DFT results

Within HSE06 on r²SCAN geometries, an O atom (bonded to 2 In and 1 Zn; 3.86 Å from the defect) at an O vacancy (charge 0; the missing O was bonded to 1 In, 1 Ga and 2 Zn; nearest metals Ga at 1.5 Å, Zn at 1.7 Å, Zn at 2.1 Å, In at 2.4 Å and Zn at 3.4 Å) in amorphous oxide with a metal composition of In:Ga:Zn = 4:2:3 (remark: such values missed their lab check; a learned potential made the glass) is found to have a ¹⁷O quadrupolar coupling constant C_Q of 6.11 MHz.